First-principles data

1. alpha-quartz O2Si (No. 154), Hf substitutional on Si adjacent to Na at an interstitial site, net spin 1 μB at charge 0 and 0 μB at charge -1: DD-r2SCAN (remark: one charge is never the lowest (negative U); such values missed their lab check) structural relaxation energy of the q = 0 state from the atomic positions of the q = -1 state 3.49 eV, structural relaxation energy of the q = -1 state from the atomic positions of the q = 0 state 2.87 eV
2. amorphous oxide of In and Zn in the atomic ratio 5:1, In atom (bonded to 5 O at 2.08 to 2.15 Å), defect-free, quenched sample 3: LAK on r2SCAN geometries (remark: such values missed their lab check, which had only other elements; a learned potential made the glass; the sign means little, as η is near 1) ¹¹⁵In NMR quadrupolar coupling parameter C_Q 123 MHz